Crystal  Space group  Case  Functional  Remark  Mean strain normal to the load axis [%]
chalcopyrite CdSiP2  -  -2.4% [110] uniaxial strain  HSE06 hybrid DFT  -  0.702
Zn2CdMgO4  R3m  -1% [0001] uniaxial strain  r2SCAN meta-GGA  -  0.322
CuRhMg2O6  R3  +1% [11-20] uniaxial strain  r2SCAN meta-GGA  -  -0.331
brannerite-type ZnV2O6  C2/m  +2% uniaxial strain along [001]  r2SCAN meta-GGA  -  0.004
AuIr2Zr  P4/mmm  -2% [001] uniaxial strain  r2SCAN meta-GGA  -  0.717
Ga2Ag7  P-3m1  +1% [0001] uniaxial strain  r2SCAN meta-GGA  -  -0.316
PdCo5Fe  R3m  -0.8% [11-20] uniaxial strain  GGA-PBEsol  -  0.240
Ti2AlC MAX phase  P63/mmc  +1% uniaxial strain along [0001]  r2SCAN meta-GGA  -  -0.152
Au8Rh  I4/mmm  -3% [001] uniaxial strain  r2SCAN meta-GGA  -  1.467
B4 MgSe  -  -1.5% [11-20] uniaxial strain  HSE06 hybrid DFT  -  0.503
GeSb4Se7  P-3m1  +0.5% [1-100] uniaxial strain  r2SCAN+rVV10  -  -0.159
Mo5Ta2Ti  I4/mmm  -0.8% [110] uniaxial strain  r2SCAN meta-GGA  -  0.316
CuCN2  R-3m  -1.5% [0001] uniaxial strain  r2SCAN meta-GGA  -  0.666
PbSrPBr  R3m  +1.5% uniaxial strain along [1-100]  r2SCAN+rVV10  -  -0.473
RhZnTi4  P4/nmm  +1.5% [110] uniaxial strain  r2SCAN meta-GGA  -  -0.497
Al7Mo6  R-3m  +1% [0001] uniaxial strain  r2SCAN meta-GGA  -  -0.208
Tl4CdP4Se  R3m  +3.6% [1-100] uniaxial strain  r2SCAN meta-GGA  -  -0.981
Ca2Rh3Zn  R-3m  +2% uniaxial strain along [0001]  r2SCAN meta-GGA  -  -0.466
Gd3S2F4  I4/mmm  -1.5% [001] uniaxial strain  GGA-PBEsol  -  0.418
Cu6Ir  R-3m  -0.5% [0001] uniaxial strain  r2SCAN meta-GGA  -  0.119
CrTa2  I4/mmm  +1% [110] uniaxial strain  r2SCAN meta-GGA  -  -0.442
K4OBr2  I4/mmm  +2% uniaxial strain along [110]  r2SCAN meta-GGA  -  -0.553
NbAs  I4_1md  -0.75% [110] uniaxial strain  r2SCAN meta-GGA  -  0.175
Sn2FeBa3O9  P-3m1  +1.6% [11-20] uniaxial strain  r2SCAN meta-GGA  -  -0.393
Al4Pd5Y  P4/mmm  +0.75% [100] uniaxial strain  r2SCAN meta-GGA  doubtful: the k-mesh, or the interpolation on it, may be too coarse  -0.261
Hg3SSe2  P3m1  -2% [0001] uniaxial strain  r2SCAN meta-GGA  -  0.645
Co9B2Ge4  I-42m  +4.5% [001] uniaxial strain  r2SCAN meta-GGA  -  -1.122
AgAlGeS4  I-4  +1% uniaxial strain along [001]  GGA-PBEsol  -  -0.467
Pu2O2S  P-3m1  +2.4% [0001] uniaxial strain  GGA-PBEsol  -  -0.628
AgCo4Ti5  P4/mmm  +0.5% [110] uniaxial strain  GGA-PBEsol  -  -0.183
GaIn3Ag4Ba2  P-4m2  +0.5% [110] uniaxial strain  r2SCAN meta-GGA  -  -0.206
Sn3AuPd12  P4/mmm  -1% [001] uniaxial strain  r2SCAN meta-GGA  -  0.426